DFT results

vacancy-compensated, anion-doped Pca2₁ Hf0.5Zr0.5O2 with N on 3.12% of anion sites and 1.56% of O sites empty, (001) thin film under -2% epitaxial strain, equal biaxial, one Hf16Zr16O61N2 SQS supercell, single-domain, Cartesian 1 along the longest lattice vector of the polar cell, 3 along +P with fluorite as the zero of polarization by r2SCAN+rVV10 => clamped-ion elastic constant C33 459 GPa
Sc,P-codoped polar orthorhombic Hf0.5Zr0.5O2 (Pca2₁) with 6.25% Sc and 6.25% P on the cation sites, zero stress, single Hf14Zr14Sc2P2O64 SQS, single domain, axis 1 ∥ long axis, axis 3 ∥ P (fluorite reference) by r2SCAN+rVV10 (remark: linear only in small strains) => clamped-ion elastic constant C33 427 GPa